formula, space group, case, functional, remark, result
Au6NiMg, "P4/mmm, tetragonal", "silver-on-nickel substitution, 1 out of 4", HISS, -, average DOS within approximately ±0.4 eV of the Fermi level 0.260 states/eV per atom
Fe2CeP2, "I4/mmm, tetragonal", "yttrium-on-cerium substitution, 1 out of 5", HSE06 hybrid DFT, -, average DOS within approximately ±0.4 eV of the Fermi level 0.329 states/eV per atom
Ni3PdSr2As4, "P-4m2, tetragonal", "antimony-on-arsenic substitution (site 3 of 3), doped with 5% antimony", r2SCAN+rVV10, -, average DOS within approximately ±0.4 eV of the Fermi level 0.538 states/eV per atom
Si4C3Ge, "Pmn2_1, orthorhombic", -, HSE06 hybrid DFT, -, average DOS within approximately ±0.4 eV of the Fermi level 0.102 states/eV per atom
SnY4PTe2, "P2/m, monoclinic", "selenium-on-tellurium substitution (site 1 of 2), 1 out of 8", r2SCAN+SOC, -, average DOS within approximately ±0.4 eV of the Fermi level 0.290 states/eV per atom
Fe9O10, "P-1, triclinic", "neutral oxygen vacancy defect (site 4 of 5), 38-site supercell", DFT-LDA, not the ground state, average DOS within approximately ±0.4 eV of the Fermi level 0.769 states/eV per atom; spin polarisation in the vicinity of the Fermi level -43.60 %; total magnetic moment per cell 70.89 μ_B; largest local spin magnetic moment μ_spin 3.685 μ_B
La4SrTe5, "I4/mmm, tetragonal", "neutral tellurium vacancy defect (next to 2 La and 4 Sr), 30-site supercell", r2SCAN meta-GGA, -, average DOS within approximately ±0.4 eV of the Fermi level 0.661 states/eV per atom
Al7Ba2Ge, "P-4m2, tetragonal", -, r2SCAN+SOC, -, average DOS within approximately ±0.4 eV of the Fermi level 0.260 states/eV per atom
ZnAgNi2F8, "Cmmm, orthorhombic", -, r2SCAN meta-GGA, "not the ground state; doubtful: the average over energy may be far from the value at the Fermi level itself, and can even change the other way", average DOS within approximately ±0.4 eV of the Fermi level 0.477 states/eV per atom; spin polarisation in the vicinity of the Fermi level -38.52 %
Ti2Cr2C3N, R-3m, "neutral C vacancy (next to 6 Cr), 32-atom cell", HSE06 hybrid DFT, -, average DOS within approximately ±0.4 eV of the Fermi level 0.220 states/eV per atom; spin polarisation in the vicinity of the Fermi level 12.34 %; total magnetic moment per cell 16.53 μ_B; largest local spin magnetic moment μ_spin 2.200 μ_B
Al13Mg3, "Amm2, orthorhombic", "cadmium-on-magnesium substitution (next to 10 Al and 2 Mg), 1 out of 6", HSE12, -, average DOS within approximately ±0.4 eV of the Fermi level 0.294 states/eV per atom
Nb3Ni, Pm-3n, "Fe substituting for Ni, 1 in 8", r2SCAN meta-GGA, -, average DOS within approximately ±0.4 eV of the Fermi level 1.023 states/eV per atom
Mo2YSi2C, "P4/mmm, tetragonal", "neutral interstitial yttrium, 48-site supercell", r2SCAN meta-GGA, -, average DOS within approximately ±0.4 eV of the Fermi level 0.501 states/eV per atom
Mo6VTi, "P4/mmm, tetragonal", -, r2SCAN+D3(BJ)-ATM, -, average DOS within approximately ±0.4 eV of the Fermi level 0.615 states/eV per atom
LiPtSr2, "Cm, monoclinic", -, HSE06 hybrid DFT, -, average DOS within approximately ±0.4 eV of the Fermi level 0.503 states/eV per atom
Sn3Ge7Si2, "C2, monoclinic", "neutral tin vacancy defect (next to 2 Ge and 2 Sn), 36-site supercell", HISS, -, average DOS within approximately ±0.4 eV of the Fermi level 0.074 states/eV per atom
ScPt2Sn, P63/mmc, "Ga substituting for Sn, 1 in 8", optB88-vdW, -, average DOS within approximately ±0.4 eV of the Fermi level 0.459 states/eV per atom
Ba3Ge2Si2, "Immm, orthorhombic", "aluminum-on-silicon substitution, 1 out of 10", HSE06 hybrid DFT, -, average DOS within approximately ±0.4 eV of the Fermi level 0.418 states/eV per atom
MoSi3C4, "Pmm2, orthorhombic", "gallium-on-silicon substitution (site 2 of 2), doped with 16.7% gallium", GGA-PBEsol, -, average DOS within approximately ±0.4 eV of the Fermi level 0.355 states/eV per atom
Ge3Si4C3, "Cm, monoclinic", "neutral germanium vacancy defect (next to 4 Si), 30-site supercell", DFT-LDA, -, average DOS within approximately ±0.4 eV of the Fermi level 0.170 states/eV per atom
ZnPd5Ti4, "P4/mmm, tetragonal", "neutral zinc-on-titanium antisite defect (site 1 of 2), 40-site supercell", r2SCAN+SOC, -, average DOS within approximately ±0.4 eV of the Fermi level 0.931 states/eV per atom
GaSrBa2, "P4/mmm, tetragonal", "lanthanum-on-barium substitution, 1 out of 16", r2SCAN+SOC, -, average DOS within approximately ±0.4 eV of the Fermi level 0.971 states/eV per atom
Ga4Mn, "R-3m, rhombohedral", "copper-on-gallium substitution, 1 out of 24", optPBE-vdW, -, average DOS within approximately ±0.4 eV of the Fermi level 0.365 states/eV per atom; total magnetic moment per cell 0.000 μ_B; largest local spin magnetic moment μ_spin 0.844 μ_B
TaHf3S2TeSe5, "Pm, monoclinic", -, HSE06+D3(BJ), -, average DOS within approximately ±0.4 eV of the Fermi level 0.237 states/eV per atom; alloy formation enthalpy from the P2/m parent compounds Hf3TaS2Se6 and Hf3TaS2Te6 12.65 meV atom⁻¹